Compound & Space group & Functional & Result \\
\hline
NiO$_6$RhSr$_2$ & Fm-3m, No. 225 & r2SCAN+U & d ln M/d ln V 0.09; bulk modulus of elasticity 150 GPa \\
C$_{13}$H$_{10}$ClNO$_3$S & P-1, No. 2 & r2SCAN+rVV10 & electron effective mass m* 6.70 m_0 \\